Computed values

near-interface V_P-F defect in an Al₂O₃/In-terminated InP(001) stack, 2.0 Å into the InP from interface 1, its upper cation-terminated (001) face against Al₂O₃; HISS (remark: one site in one model; a metastable level in HSE06; includes a wider rearrangement of the stack; its depth differs with its charge; the same calculation in HSE06 missed its lab check); energy of the +2/+1 transition level relative to the valence-band edge of InP 0.92 eV; energy of the +1/0 transition level relative to the valence-band edge of InP 0.31 eV